[harmonic transition-state theory on r²SCAN+rVV10//rev-vdW-DF2] reaction NbH3Cp2* + H* → NbH3(Cp)* + CpH* on Si-terminated NbSi2(10-12) (remark: the same calculation in rev-vdW-DF2 missed its lab check on barriers; the saddle is only one stage's, and another may be higher; the barrier may be far too high, as the path may not begin at the reactant's lowest pose; DFT didn't follow the whole path): common logarithm of the rate constant of the forward reaction in s⁻¹ per site, at 200 °C and unit coverages = -4.0, common logarithm of the rate constant of the forward reaction in s⁻¹ per site, at 300 °C and unit coverages = -1.2, common logarithm of the rate constant of the forward reaction in s⁻¹ per site, at 400 °C and unit coverages = 0.7
[harmonic transition-state theory on r²SCAN+rVV10//rev-vdW-DF2] BN* → B* + N* on Si-terminated CoSi2(111) (remark: the same calculation in rev-vdW-DF2 missed its lab check on barriers; the saddle has no imaginary mode on a rigid slab): log10 of the forward rate constant in s⁻¹ at 200 °C = -9.5, log10 of the forward rate constant in s⁻¹ at 300 °C = -5.6, log10 of the forward rate constant in s⁻¹ at 400 °C = -2.9
[harmonic transition-state theory on rev-vdW-DF2] elementary step cyclo[C(CC)CCH(O)CHCHCH]* + O* -> cyclo[C(CC)CCH(O)CCHCH]* + OH* on the Mo(111) surface (remark: this method missed its lab check on barriers): common logarithm of the rate constant of the forward reaction in s⁻¹ per site, at 200 °C and unit coverages = -5.5, common logarithm of the rate constant of the forward reaction in s⁻¹ per site, at 300 °C and unit coverages = -2.3, common logarithm of the rate constant of the forward reaction in s⁻¹ per site, at 400 °C and unit coverages = 0.0, log10 of the backward rate constant in site⁻¹ s⁻¹ at 300 °C and unit coverages = 5.0
[harmonic transition-state theory on optB88-vdW//rev-vdW-DF2] ScBr3* + AlCl2* -> AlBrCl2* + ScBr2* on Al/Sc-terminated Al3Sc (111) (remark: the same calculation in rev-vdW-DF2 missed its lab check on barriers; the barrier may be too low, as DFT didn't follow the whole path): common logarithm of the rate constant of the forward reaction in s⁻¹ per site, at 200 °C and unit coverages = 3.7, common logarithm of the rate constant of the forward reaction in s⁻¹ per site, at 300 °C and unit coverages = 5.4, common logarithm of the rate constant of the forward reaction in s⁻¹ per site, at 400 °C and unit coverages = 6.7, log10 of the backward rate constant in site⁻¹ s⁻¹ at 300 °C and unit coverages = 13.1
[harmonic transition-state theory on optB88-vdW//rev-vdW-DF2] the reaction CH3C(C)OH* → CH3C(C)O* + H* on Rh(111) (remark: the same calculation in rev-vdW-DF2 missed its lab check on barriers): log10 of the forward rate constant in s⁻¹ at 200 °C = 9.0, log10 of the forward rate constant in s⁻¹ at 300 °C = 9.8, log10 of the forward rate constant in s⁻¹ at 400 °C = 10.3, log10 of the backward rate constant in site⁻¹ s⁻¹ at 300 °C and unit coverages = 9.8
[harmonic transition-state theory on optB88-vdW//rev-vdW-DF2] elementary step SiCl3F* + * → SiCl3* + F* on TaSi2(10-12) with Si termination (remark: the same calculation in rev-vdW-DF2 missed its lab check on barriers; the saddle is mainly another motion than the bond's breaking): log10 of the forward rate constant in s⁻¹ at 200 °C = 5.0, log10 of the forward rate constant in s⁻¹ at 300 °C = 6.2, log10 of the forward rate constant in s⁻¹ at 400 °C = 7.1, log10 of the backward rate constant in site⁻¹ s⁻¹ at 300 °C and unit coverages = 2.6, common logarithm of the reaction probability per molecule striking the surface from the gas at 300 °C = -5.8
[harmonic transition-state theory on RPBE//rev-vdW-DF2] the reaction Ru(Me-amd)2(CO)2* + O* → Ru(Me-amd)(CO)2* + CH3NC(CH3)(O)NCH3* on Ru(0001), Me-amd: N,N'-dimethylacetamidinate (remark: only an estimate, as no saddle converged): common logarithm of the rate constant of the forward reaction in s⁻¹ per site, at 200 °C and unit coverages = 2.0, common logarithm of the rate constant of the forward reaction in s⁻¹ per site, at 300 °C and unit coverages = 4.1, common logarithm of the rate constant of the forward reaction in s⁻¹ per site, at 400 °C and unit coverages = 5.5, log10 of the backward rate constant in site⁻¹ s⁻¹ at 300 °C and unit coverages = 5.8
[harmonic transition-state theory on optB88-vdW//rev-vdW-DF2] CH3CHCH2* → CH2CHCH2* + H* on Co/Si-terminated CoSi(100) (remark: the same calculation in rev-vdW-DF2 missed its lab check on barriers): log10 of the forward rate constant in s⁻¹ at 200 °C = 6.0, log10 of the forward rate constant in s⁻¹ at 300 °C = 7.1, log10 of the forward rate constant in s⁻¹ at 400 °C = 7.8, log10 of the backward rate constant in site⁻¹ s⁻¹ at 300 °C and unit coverages = 7.9, common logarithm of the reaction probability per molecule striking the surface from the gas at 300 °C = -0.1